Task: estimate the r²SCAN+rVV10 result for hexagonal YCu₅(10-10) on a bcc Cr(100) substrate.
Answer: work of separation 2.79 J/m², shortest distance across 2.40 Å and contact potential 0.54 eV